First-principles data

Crystal & Space group & measured & Functional & Remark & Result \\
\hline
monoclinic AgAuTe4 & P2/c, monoclinic & density = 8.16 g/cm³ (sylvanite, from specific gravity) & r²SCAN+rVV10 & - & theoretical density 7.95 g/cm3; decomposition energy ΔEd (compound minus competing phases) -20 meV per atom; cohesive energy 2.91 eV/atom; N(EF) 0.04 per eV per atom \\
monoclinic Cu7FeV8O32 & C2/m, monoclinic & - & HSE06+D3 & the magnetic order is undecided & max. atomic moment 3.11 μ_B; saturation magnetization 0.12 T \\